Calculated properties

Crystal, Case, Functional, Remark, Result
OH-terminated α-cristobalite SiO2(101) with 4.9 single Si-OH groups per nm², "band of the O-H stretch of OH bonded to Ta (one mode per cell) at the reacting site after the step Ta-O-H* + HfCl4 → Ta-O-HfCl3* + HCl (earlier: TaCl5 binds at O-H and loses Cl as HCl, then H2O replaces the grafted group's Cl with OH, releasing HCl (four times)), simulation cell of 1.6 nm²", DFT-PBEsol, the product may have lower forms, mean length of the bonds involved in the stretch 0.971 Å
Si(111) with adsorbed H covering the rest of the surface, "band of the symmetric Si-H stretch of SiH3 bonded to Si (one mode per cell) at the reacting site after the step Si2H6(g) → Si2H5* + H* (at two neighbouring top atoms (bare Si and bare Si)), simulation cell of 1.2 nm²", rev-vdW-DF2, the product may have lower forms, mean length of the bonds involved in the stretch 1.497 Å
"(2×2)-O/Ir(111), 0.25 ML in fcc hollow sites", "band of the antisymmetric Ru-C stretch of CH bonded to two C and Ru (mixed with the skeletal bend at C bonded to three C and Ru; skeletal bend at CH bonded to two C and Ru; the lower in wavenumber of 2 such; one mode per cell) at the reacting site after the step Ru(EtCp)2 → C14H17Ru* + H* (Ru(EtCp)2 dissociates at a C-H bond of an ethyl's CH3), simulation cell of 1.0 nm²", r²SCAN+rVV10, the product may have lower forms, mean length of the bonds involved in the stretch 2.181 Å; Cartesian harmonic force constant k coupling the two atoms along their bond 6.3 eV/Å²; relative contribution of the named vibration to the band 38 %
β-phase Si3N4 (0001) surface with areal densities of 6.0 NH2/nm² and 6.0 NH/nm², "band of the symmetric N-H stretch of NH2 bonded to Hf (the lower in wavenumber of 2 such; one mode per cell) at the reacting site after the step N-H* + N-Hf(NH2)3* → (N)2Hf(NH2)2* + NH3 (earlier: HfCl4 binds at N-H and loses Cl as HCl, then NH3 replaces the grafted group's Cl with NH2, releasing HCl (three times)), simulation cell of 1.5 nm²", rev-vdW-DF2, the product may have lower forms, mean length of the bonds involved in the stretch 1.025 Å
"InGaZnO4 (amorphous, surface OH: 6.9 nm⁻²)", "band of the symmetric C-H stretch of CH3 bonded to Si (the higher in wavenumber of 2 such; one mode per cell) at the reacting site after the step O-H* + O-SiMe2(NMe2)* → (O)2SiMe2* + HNMe2 (earlier: SiMe2(NMe2)2 binds at O-H and loses NMe2 as HNMe2), simulation cell of 1.2 nm²", DFT-PBEsol, "one small patch, and a learned potential made the glass; the product may have lower forms", mean length of the bonds involved in the stretch 1.103 Å
clean (2 × 1) Ge(001) surface, "band of the Ge-H stretch of GeH bonded to three Ge (one mode per cell) at the reacting site after the step PH3(g) → PH2* + H* (at the two atoms of one dimer (bare Ge and bare Ge)), simulation cell of 2.6 nm²", DFT-PBEsol, the product may have lower forms, mean length of the bonds involved in the stretch 1.551 Å
bare molybdenum (110) substrate, "band of the C-H stretch of CH2 bonded to C and two Mo (the higher in wavenumber of 2 such; one mode per cell) at the reacting site after the step Et* → CH2=CH2* + H* (earlier: Et is adsorbed alone), simulation cell of 1.1 nm²", r²SCAN+rVV10, the product may have lower forms, mean length of the bonds involved in the stretch 1.091 Å; Cartesian harmonic force constant k coupling the two atoms along their bond 30.9 eV/Å²
hydroxylated m-HfO2(001) (7.6 μ-OH per nm²), "band of the O-H stretch of OH bonded to two Hf (one mode per cell) at the reacting site before the step O-H* + (O)2HfCl2* → (O)3HfCl* + HCl (earlier: HfCl4 binds at O-H and loses Cl as HCl, then the grafted group loses Cl as HCl to another O-H; one surface proton had also moved), simulation cell of 1.1 nm²", DFT-PBEsol, -, mean length of the bonds involved in the stretch 0.972 Å